First-principles data

At the DFT-r2SCAN level, TiNbRe$_2$ intermetallic (No. 225) shows a total magnetic moment per atom of 0.00 μB/atom.

According to r2SCAN+rVV10, Al2SiO5 (Pnnm) has a shear modulus G of 98 GPa and a Young's modulus of 245 GPa. In the lab, Al2SiO5 (Pnnm) shows a shear modulus of 99.1 GPa (andalusite, 298 K, Voigt-Reuss-Hill average). In the lab, Al2SiO5 (sillimanite, Pnma) shows a Young's modulus of 236 GPa (single crystal, isotropic average).

At the DFT-r2SCAN level, Y3Ge7 (Cmmm) shows an E$_f$ of -0.53 eV atom⁻¹.

At the the Boltzmann equation for a metal (on r2SCAN's electron-phonon coupling, with PBEsol's spin-orbit correction) level, ScPtGe (Pnma) shows a conduction-electron mean free path at 300 K calculated with r2SCAN plus any correction for spin-orbit interaction of 5.6 nm, a phonon-limited electrical resistivity at 300 K (r2SCAN, including any spin-orbit correction) of 38.67 μΩ·cm, a r2SCAN square-wire resistivity ρ (w = 8 nm, T = 300 K, any SOC correction included) of 35.0 μΩ·cm, an electron transport relaxation time τ$_{tr}$ at 300 K (Drude model, r2SCAN, incl. any SOC correction) of 9.6 fs, a resistivity anisotropy ρ$_{max}$/ρ$_{min}$ (r2SCAN, with any spin-orbit correction) of 2.48 and a phonon-limited resistivity at 300 K along the most conductive direction (r2SCAN, with any spin-orbit correction) of 23.72 μΩ·cm.

According to DFT-r2SCAN, CuCo$_4$InTe$_8$ (copper cobalt indium telluride) (No. 216) has a shear modulus G of 33 GPa and a Young's modulus of 86 GPa.

According to phonons alone in r2SCAN, at 300 K, SrCa$_2$Si$_6$ (strontium calcium silicide) (No. 12) has a conduction-electron mean free path at 300 K calculated with r2SCAN plus any correction for spin-orbit interaction of 17.8 nm and a phonon-limited electrical resistivity at 300 K (r2SCAN, including any spin-orbit correction) of 25.44 μΩ·cm.

According to DFT-r2SCAN, W3B (Cmcm) has a total magnetic moment per atom of 0.00 μB/atom.

At the DFT-r2SCAN level, TaSi (tantalum silicide) (No. 62) shows an E$_f$ of -0.43 eV atom⁻¹.

According to DFT-HSE06, ZnAlAsSe (R3m) has an E$_f$ of -0.74 eV atom⁻¹.

According to DFT-r2SCAN, ZrTi2N4 (Cmcm) has an E$_f$ of -1.73 eV atom⁻¹.

According to DFT-r2SCAN, Y5BeS4 (I4/m) has an E$_f$ of -1.85 eV atom⁻¹.

According to AMSET without the carriers' screening of phonons (r2SCAN's bands fitted to HSE06's, with spin-orbit coupling), Ca$_3$SnSe$_4$ (calcium tin selenide) (No. 123) has a μ$_p$ at 600 K from AMSET of 76 cm²/Vs, a peak thermoelectric power factor (PF) for holes calculated with AMSET at 600 K of 8.7 μW/(cm K²), a Seebeck coefficient calculated with AMSET at 600 K and a hole concentration of 10¹⁹ cm⁻³ of 251 μV K⁻¹, a maximum p-type thermoelectric figure of merit at 600 K (assumed κ$_L$) of 0.43, a μ$_h$ (AMSET, 600 K, second-best axis) of 114 cm²/Vs and an inverse hole lifetime due to polar phonons in the impurity-free crystal at 600 K of 181.2 per ps.